Calculated properties

We ran r²SCAN ΔSCF on r²SCAN+rVV10 geometries on an I atom (bonded to Ti, and to Si of the surface) of intact adsorbed TiI4 on (111)-oriented CoSi$_2$ with a bare surface ending in the atomic planes Si, Co, Si (coverage 0.91 × 10¹⁴ cm⁻²) (remark: not checked against measurements; partly dissociated, with a bond stretched by over 18%; at best metastable, as a reacted form is lower) and found that its core-level I 3d5/2 binding-energy shift (relative to I bonded to Ti in gaseous titanium tetraiodide, after adding the adsorbate-free surface's work function) is -1.48 eV, its initial-state part of the I 3d5/2 shift (relative to I bonded to Ti in gaseous titanium tetraiodide, after adding the adsorbate-free surface's work function) is 0.70 eV and its final-state (screening) part of the I 3d5/2 shift (relative to I bonded to Ti in gaseous titanium tetraiodide, after adding the adsorbate-free surface's work function) is -2.18 eV.